{"formula": "MnFeNi6 intermetallic", "sg": "No. 225", "xc": "r2SCAN", "shear modulus [GPa]": 106, "Young's modulus (Y) [GPa]": 271}
{"formula": "lithium silver aluminum sulfide LiAgAl2S4", "sg": "No. 82", "xc": "r2SCAN", "shear modulus [GPa]": 23, "Young's modulus (Y) [GPa]": 62}
{"formula": "silicon monoselenide (SiSe)", "sg": "No. 36", "xc": "r2SCAN+rVV10", "shear modulus [GPa]": 21, "Young's modulus (Y) [GPa]": 51}
{"formula": "PbSi2O6", "sg": "No. 162", "xc": "r2SCAN", "shear modulus [GPa]": 128, "Young's modulus (Y) [GPa]": 320}
{"formula": "lithium scandium oxide LiSc2O3", "sg": "No. 194", "xc": "r2SCAN", "shear modulus [GPa]": 67, "Young's modulus (Y) [GPa]": 167}
{"formula": "Fe3Ni2Pt6Sn2 intermetallic", "sg": "No. 217", "xc": "r2SCAN", "shear modulus [GPa]": 56, "Young's modulus (Y) [GPa]": 154}
{"formula": "barium aluminum tin telluride Ba2Al6SnTe12", "sg": "No. 5", "xc": "r2SCAN", "shear modulus [GPa]": 14, "Young's modulus (Y) [GPa]": 33}
{"formula": "rhenium manganese silicide Re2Mn3Si", "sg": "No. 194", "xc": "r2SCAN", "shear modulus [GPa]": 147, "Young's modulus (Y) [GPa]": 365}
{"formula": "tetragonal platinum monosulfide", "xc": "r2SCAN", "shear modulus [GPa]": 36, "Young's modulus (Y) [GPa]": 99}
{"formula": "Cu2Ag2Sn intermetallic", "sg": "No. 11", "xc": "r2SCAN+rVV10", "shear modulus [GPa]": 25, "Young's modulus (Y) [GPa]": 71}
{"formula": "scandium iridium oxide Sc3IrO6", "sg": "No. 148", "xc": "r2SCAN+rVV10", "shear modulus [GPa]": 63, "Young's modulus (Y) [GPa]": 172}
{"formula": "lithium indium aluminum sulfide LiIn2Al3S8", "sg": "No. 44", "xc": "r2SCAN+rVV10", "shear modulus [GPa]": 33, "Young's modulus (Y) [GPa]": 86}